WGe2 [I4/mmm], +0.5% uniaxial strain along [110]
functional: PET-MAD-S 1.6 (machine-learned potential)
remark: without LO-TO splitting
highest zone-center phonon: 264 cm-1

ZrNb₂WS₈ [P3m1, #156]
functional: HSE06+D3(BJ)
remark: doubtful: the cells may be in different spin or electronic states, so their differences needn't come from the stated change
density of states within about 0.4 eV of the Fermi level: 0.328 states/eV per atom

Cs2RbK3At6 [Cm]
functional: HSE06
computed band gap: 3.87 eV

Ba₃CaAg₄Sn₄ [C2, #5]
functional: PBEsol
formation energy: -0.55 eV/atom

Ca₃Hg₂Ga [P4/mmm, #123], at the lattice parameters of Ca₃Ag₂Ga
functional: PBEsol
remark: without LO-TO splitting
highest zone-center phonon: 184 cm-1

HfZrMoRh [P4mm, #99], at 9 gigapascals
functional: r2SCAN
volume: 17.0 Å³/atom

SrIrGe2 [R-3m], +1.5% biaxial strain in the (0001) plane
functional: HSE12s
remark: without LO-TO splitting
highest zone-center phonon: 191 cm-1

Ag2SnS2Te [Cmc21]
functional: SevenNet-0+D3(BJ) (machine-learned potential)
shear modulus (Hill average): 4.27 GPa
Young's modulus (Hill average): 12.45 GPa
highest zone-centre vibration of the computed cell: 315.2 cm⁻¹
Poisson's ratio (Hill average): 0.459
longitudinal speed of sound in a polycrystal: 3.238 km/s
transverse speed of sound in a polycrystal: 0.887 km/s

SrMg₂PtZn [I4mm, #107]
functional: r2SCAN
resistivity at 300 K: 14.0 μΩ cm

MoPAs [Cmc21]
functional: PBEsol
bulk modulus: 176 GPa

Cs₂LiAlCl₆ [Fm3̄m, #225], at the lattice parameters of Cs₂LiScCl₆
functional: DD-RSH-CAM
computed band gap: 7.04 eV

ordered In₀.₇₅Ga₀.₂₅P [Amm2, #38]
functional: LDA
remark: doubtful: it includes the strain energy of another functional's geometry
energy of mixing from GaP and InP in the P42/mnm structure: 19.42 meV/atom